Computed values

- rearranged form of bare monoclinic HfO2(001), then modified (O replaced by 2 Br: 2.8 per nm²), recoil ejection of HfBr from the surface, kick along the outward normal to the group HfBr as a whole, which has 3 Hf-O and 1 Hf-Br bonds to the surface and whose Hf lies 2.47 Å below the highest atom, 1.06 nm² cell at 0 K, one trajectory after a recoil of 15.04 eV, the departing fragment being the kicked atoms with any ligands that hung on them, less any that have broken away: r2SCAN molecular dynamics (remark: may be off, as the trajectory didn't conserve energy well) peak restoring force F_max on the ejecting fragment 6.94 eV/Å, rise of the departing fragment at the maximum attractive force 1.02 Å
- H/Si(110) (initially one H atop each surface Si) with 3.2 × 10¹⁴ cm⁻² of added HCl, recoil ejection of Cl from the surface, kick along the outward normal to the Cl atom, which has 1 Cl-Si bond to the surface and is outermost, 1.25 nm² cell at 0 K, one trajectory after a recoil of 5.304 eV, the departing fragment being the kicked atoms with any ligands that hung on them, less any that have broken away: r2SCAN molecular dynamics peak restoring force F_max on the ejecting fragment 2.82 eV/Å, rise of the departing fragment at the maximum attractive force 3.07 Å
- rearranged form of amorphous SiO2 with OH, then modified (added HCl: 0.7 per nm²), recoil ejection of H from the surface, kick along the outward normal to the H atom and not to its ligands, which has 1 H-Cl bond to the surface or its ligands and lies 0.71 Å below the highest atom, 1.45 nm² cell at 0 K, one trajectory after a recoil of 6.091 eV, the departing fragment being the kicked atoms with any ligands that hung on them, less any that have broken away: r2SCAN molecular dynamics (remark: a learned potential made the glass) peak restoring force F_max on the ejecting fragment 0.03 eV/Å, rise of the departing fragment at the maximum attractive force 0.02 Å
- rearranged form of amorphous InGaZnO4 with OH, then modified (OH replaced by F: 6.9 per nm²), recoil ejection of GaF from the surface, kick along the outward normal to the group GaF as a whole with ligands that it shared with its neighbours, which has 3 Ga-O, 1 Ga-F and 1 F-In bonds to the surface and whose Ga lies 1.70 Å below the highest atom, 1.16 nm² cell at 0 K, one trajectory after a recoil of 14.17 eV, the departing fragment being the kicked atoms with any ligands that hung on them, less any that have broken away: r2SCAN molecular dynamics (remark: a learned potential made the glass) peak restoring force F_max on the ejecting fragment 6.64 eV/Å, rise of the departing fragment at the maximum attractive force 0.61 Å
- clean Mo(110) surface after addition of 3.6 H/nm², recoil ejection of MoH from the surface, collective kick of the MoH unit (shared ligands in) along the surface normal, outward, 10 Mo–Mo and 2 H–Mo bonds to the surface, Mo at −1.07 Å relative to the highest atom, 0.84 nm² cell, 0 K, one 8.011 eV trajectory, departing species = kicked atoms with ligands that went along, minus any shed: r2SCAN molecular dynamics peak restoring force F_max on the ejecting fragment 2.93 eV/Å, rise of the departing fragment at the maximum attractive force 0.54 Å